First-principles data

TiSSe, sheet, on the lattice of MoSSe by DFT-HSE06 → calculated smallest direct gap 0.785 eV
Sc₃GaC (space group Pm3̄m), in the Sc₃SnC lattice by RPBE → VRH shear modulus G 75.79 GPa, E_Hill 173.4 GPa, elastic tensor component C11 186.9 GPa, elastic tensor component C12 28.31 GPa, elastic tensor component C44 73.53 GPa, Hill-averaged Poisson ratio 0.144
LiLa2TaO6 (space group P21/c) by MACE-MPA-0 (machine-learned potential) → heat of formation -3.30 eV per atom
anatase-type SnO₂ (space group I4₁/amd) by rigid-ion Morse (force field) → relative energy E_rel (reference: P6222 structure) -422.2 meV per atom